DFT results

Li3Pb (Fm-3m, #225) was studied in r²SCAN, where its absorptive part of the interband relative permittivity at 0.5 eV equals 24, its absorptive part of the interband relative permittivity at 0.75 eV equals 15, its absorptive part of the interband relative permittivity at 1 eV equals 6.5, its absorptive part of the interband relative permittivity at 1.25 eV equals 2.7, its absorptive part of the interband relative permittivity at 1.5 eV equals 1.5 and its absorptive part of the interband relative permittivity at 2 eV equals 0.75. Sr3Ag9Al2 (Immm) was studied in r²SCAN, where its absorptive part of the interband relative permittivity at 0.5 eV equals 106, its absorptive part of the interband relative permittivity at 0.75 eV equals 66, its absorptive part of the interband relative permittivity at 1 eV equals 45, its absorptive part of the interband relative permittivity at 1.25 eV equals 24, its absorptive part of the interband relative permittivity at 1.5 eV equals 18 and its absorptive part of the interband relative permittivity at 2 eV equals 12. Within r²SCAN, SnNbS2 (P6_3/mmc, #194) is found to have an absorptive part of the interband relative permittivity at 3 eV of 12 and an absorptive part of the interband relative permittivity at 5 eV of 14. Pd4Pt3In (C2/m, #12) was studied in r²SCAN, where its absorptive part of the interband relative permittivity at 3 eV equals 11 and its absorptive part of the interband relative permittivity at 5 eV equals 5.2. Sc5Zn2Sn (I4/mcm) was studied in r²SCAN, where its absorptive part of the interband relative permittivity at 3 eV equals 10 and its absorptive part of the interband relative permittivity at 5 eV equals 7.0. BaAuSn2 (C2/c, #15) was studied in r²SCAN, where its absorptive part of the interband relative permittivity at 0.5 eV equals 40, its absorptive part of the interband relative permittivity at 0.75 eV equals 29, its absorptive part of the interband relative permittivity at 1 eV equals 24, its absorptive part of the interband relative permittivity at 1.25 eV equals 24, its absorptive part of the interband relative permittivity at 1.5 eV equals 24 and its absorptive part of the interband relative permittivity at 2 eV equals 21. Within r²SCAN, BaMgGa3 (I-4m2) is found to have an absorptive part of the interband relative permittivity at 0.5 eV of 34, an absorptive part of the interband relative permittivity at 0.75 eV of 30, an absorptive part of the interband relative permittivity at 1 eV of 27, an absorptive part of the interband relative permittivity at 1.25 eV of 23, an absorptive part of the interband relative permittivity at 1.5 eV of 23 and an absorptive part of the interband relative permittivity at 2 eV of 24. Sr4Mg3In (P4/mmm, #123) was studied in r²SCAN, where its absorptive part of the interband relative permittivity at 0.5 eV equals 62, its absorptive part of the interband relative permittivity at 0.75 eV equals 23, its absorptive part of the interband relative permittivity at 1 eV equals 13, its absorptive part of the interband relative permittivity at 1.25 eV equals 13, its absorptive part of the interband relative permittivity at 1.5 eV equals 11 and its absorptive part of the interband relative permittivity at 2 eV equals 13. Ca2Au (C2/m, #12) was studied in r²SCAN, where its absorptive part of the interband relative permittivity at 3 eV equals 2.3 and its absorptive part of the interband relative permittivity at 5 eV equals 3.4. Within r²SCAN+rVV10, Y8BTe3Se3 (R-3m, #166) is found to have an absorptive part of the interband relative permittivity at 3 eV of 4.8 and an absorptive part of the interband relative permittivity at 5 eV of 6.9. CsCl-type GdCd (Pm-3m, #221) was studied in r²SCAN, where its absorptive part of the interband relative permittivity at 3 eV equals 10 and its absorptive part of the interband relative permittivity at 5 eV equals 5.4. SnAs3 (R-3m, #166) was studied in r²SCAN, where its absorptive part of the interband relative permittivity at 3 eV equals 19 and its absorptive part of the interband relative permittivity at 5 eV equals 9.3.